compound; functional; result
adsorbed F monomer on graphene; r2SCAN+rVV10; "shortest distance to an C atom at the most stable adsorption site 1.52 Å; perpendicular height over the clean surface's highest atom, in the most favorable site 1.97 Å; Bader partial charge at the energetically preferred site -0.60 e; adatom local spin magnetic moment, magnitude, by Hirshfeld analysis at the energetically most favourable site 0.02 μ_B"
lone C ad-atom directly on TaC(100), with no layer in between; r2SCAN+rVV10; "closest C separation at the diffusion saddle point (lowest-barrier hop) 1.58 Å; adatom z coordinate at the saddle point of the easiest hop, with the clean surface's topmost atom at z = 0 0.96 Å; Bader charge at the transition state of the lowest-barrier hop -0.73 e; magnitude of the Hirshfeld atomic spin population N↑ − N↓ of the adatom at the easiest hop's saddle point 0.00 μ_B"